Er12Re5C15 [P-62m] by r²SCAN → erbium 5d occupation number per atom 1.9, occupied Er 5d band centre relative to EF -3.45 eV, rhenium 5d occupation number per atom 5.6, occupied Re 5d band centre relative to EF -3.57 eV, carbon 2p occupation number per atom 3.2, occupied C 2p band centre relative to EF -3.90 eV
Sr3AuIn3Ge2 [P-62m] by r²SCAN → germanium 4s occupation number per atom 1.5, occupied Ge 4s band centre relative to EF -8.07 eV, germanium 4p occupation number per atom 3.5, occupied Ge 4p band centre relative to EF -1.83 eV
Sc2Ru12Si7 [P-6] by r²SCAN → scandium 3d occupation number per atom 1.7, occupied Sc 3d band centre relative to EF -1.95 eV, ruthenium 4d occupation number per atom 7.4, occupied Ru 4d band centre relative to EF -2.62 eV, silicon 3p occupation number per atom 2.7, occupied Si 3p band centre relative to EF -3.96 eV
In₃Au₂RhMg₃ [P6̄2m, hexagonal] by r²SCAN → rhodium 4d occupation number per atom 8.6, occupied Rh 4d band centre relative to EF -2.39 eV, gold 5d occupation number per atom 9.7, occupied Au 5d band centre relative to EF -5.10 eV, indium 5s occupation number per atom 1.4, occupied In 5s band centre relative to EF -5.96 eV
Lu2Co2O7 [I41/a] by r2SCAN+U → lutetium 5d occupation number per atom 1.1, normalized first moment of the occupied Lu 5d projected density of states about the VBM -3.29 eV, lutetium 4f occupation number per atom 14, normalized first moment of the occupied Lu 4f projected density of states about the VBM -1.90 eV, cobalt 3d occupation number per atom 6.9, normalized first moment of the occupied Co 3d projected density of states about the VBM -3.38 eV
LuRbO₂ [P6₃/mmc, hexagonal] by r²SCAN → oxygen 2p occupation number per atom 5.1, normalized first moment of the occupied O 2p projected density of states about the VBM -1.62 eV
Zn₂Rh₅Nb [I4/mmm, tetragonal] by r²SCAN → niobium 4d occupation number per atom 4.0, occupied Nb 4d band centre relative to EF -3.14 eV, rhodium 4d occupation number per atom 8.4, occupied Rh 4d band centre relative to EF -2.72 eV, zinc 3d occupation number per atom 10, occupied Zn 3d band centre relative to EF -7.13 eV
Ga₈ZnSc₂ [P4/mmm, tetragonal] by r²SCAN → scandium 3d occupation number per atom 2.1, occupied Sc 3d band centre relative to EF -2.39 eV, zinc 3d occupation number per atom 9.9, occupied Zn 3d band centre relative to EF -8.36 eV, gallium 4s occupation number per atom 1.2, occupied Ga 4s band centre relative to EF -6.37 eV
Ir₂Ni₈Co [C2/m, monoclinic] by r²SCAN → cobalt 3d occupation number per atom 7.7, occupied Co 3d band centre relative to EF -2.93 eV, nickel 3d occupation number per atom 8.8, occupied Ni 3d band centre relative to EF -2.34 eV, iridium 5d occupation number per atom 8.0, occupied Ir 5d band centre relative to EF -3.70 eV
Bi₂GaIn₂ [Ibam, orthorhombic] by r2SCAN+rVV10 → indium 5s occupation number per atom 1.3, occupied In 5s band centre relative to EF -4.68 eV, indium 5p occupation number per atom 1.7, gallium 4s occupation number per atom 1.3, occupied Ga 4s band centre relative to EF -5.48 eV, gallium 4p occupation number per atom 1.9
IrFeBr₆ [P3̄1c, trigonal] by r2SCAN+U+rVV10 → iron 3d occupation number per atom 5.9, normalized first moment of the occupied Fe 3d projected density of states about the VBM -6.51 eV, iridium 5d occupation number per atom 7.6, normalized first moment of the occupied Ir 5d projected density of states about the VBM -2.20 eV, bromine 4p occupation number per atom 5.3, normalized first moment of the occupied Br 4p projected density of states about the VBM -2.84 eV
Sc2Os5B4 [Pbam] by r²SCAN → scandium 3d occupation number per atom 1.9, occupied Sc 3d band centre relative to EF -3.37 eV, osmium 5d occupation number per atom 6.9, occupied Os 5d band centre relative to EF -3.94 eV, boron 2p occupation number per atom 2.6, occupied B 2p band centre relative to EF -5.57 eV